Computed values

1. Ge1 O4 Ti1 (Cmmm): SevenNet-0 (machine-learned potential) average volume per atom 10 A^3/atom
2. Ag1 Au2 Sn1 (Pmm2): MACE-MPA-0 (machine-learned potential) bulk modulus B0 81 GPa
3. wurtzite SiGe (P6_3mc): DFT-PBE average volume per atom 22 A^3/atom
4. 2H-CuInO2 (P6_3/mmc): GW (G0W0@PBEsol) calculated Eg^dir 1.637 eV
5. GeSn3C4 (R3m), at 15 GPa: MACE-MPA-0 (machine-learned potential) average volume per atom 13 A^3/atom
6. Fe6 Ge2 Si3 Sn1 (P3m1): DFT-PBE DOS within ~0.4 eV of EF 0.882 states/eV per atom, spin polarization near the Fermi level -56.67 %, maximum spin magnetic moment on a single atom 1.251 μB
7. Ag2 Ga1 Sr1 (R-3m): DFT-r2SCAN average volume per atom 24 A^3/atom
8. YLuAl2O6 (P-3m1), -2% biaxial strain in the (10-10) plane: DFT-r2SCAN cell length c 11.21 Å, crystal density 6.070 g/cm^3, mean nearest-neighbour distance 1.904 Å, shortest bond length from Lu to its first coordination sphere 2.204 Å, longest Lu bond length in the first coordination shell 2.227 Å, lattice strain Δd/d0 of the (10-10) planes 2.129 %
9. BaSrRu2O6 (P4/mmm), -4.5% biaxial strain in the (001) plane, other dimensions held: DFT-PBE (remark: doubtful) spin polarization near the Fermi level 5.80 %, maximum spin magnetic moment on a single atom 0.870 μB
10. Hg2 S1 Te1 (R3m): PET-OMat-S (machine-learned potential) average volume per atom 32 A^3/atom
11. cubic perovskite CaMoO3: DFT-PBEsol lowest optical phonon frequency at Γ (imaginary shown as negative) -63.18 cm^-1
12. Hf1 O6 Pb2 Sn1 (Pmm2), +0.8% [100] uniaxial strain: PET-OMAD-S (machine-learned potential) average volume per atom 14 A^3/atom
13. N6 Nb2 Ti3 V1 (Amm2): DFT-PBEsol (remark: doubtful: it includes the strain energy of another functional's geometry) ΔHf -1.8 eV atom⁻¹
14. Fe3Co2Cu7 (P-4m2), at 4 GPa: DFT-PBEsol magnetic moment per atom 0.9 Bohr magnetons per atom
15. O8 Ti3 Zr1 (Pm), -1% [100] uniaxial strain: DFT-PBEsol average volume per atom 17 A^3/atom
16. Li1 O8 S2 Y1 (Amm2), under 10 GPa: PBE0@PBE calculated band gap Eg 8.2 eV
17. Al1 Ga1 P2 (P3m1): revPBE average volume per atom 21 A^3/atom
18. Ag3 Bi2 In2 (C2/m): DFT-PBE ΔHf 0.1 eV atom⁻¹
19. Al1 In1 Pt1 (F-43m): PET-OMAD-S (machine-learned potential) (remark: without LO-TO splitting) maximum zone-center phonon frequency (no LO-TO splitting) 221 cm^-1
20. Ni3 Pt1 Si4 (Pm), biaxial ε∥ = +1.5%, (001) plane: SevenNet-l3i5 (machine-learned potential) strain-induced change in total energy 3.280 meV/atom, average in-plane stress (tensile positive) 2.649 GPa
21. Al3 In3 N5 P1 (P3m1): PET-OMat-S (machine-learned potential) single-crystal elastic constant C44 51.58 GPa
22. Al1 C2 Hf1 (P4/mmm): PET-OMat-S (machine-learned potential) Hill-averaged shear modulus GH 120.8 GPa, Young's modulus (Voigt–Reuss–Hill average) 301.4 GPa, single-crystal elastic constant C11 398.7 GPa, single-crystal elastic constant C12 96.53 GPa, single-crystal elastic constant C13 113.5 GPa, single-crystal elastic constant C33 350.7 GPa
23. Al2 As1 P1 (R3m): MACE-MPA-0+D3(BJ) (machine-learned potential) ΔHf -0.5 eV atom⁻¹
24. Li2BaSrCl6 (P4/mmm): PBE0@PBE calculated Eg^dir 6.538 eV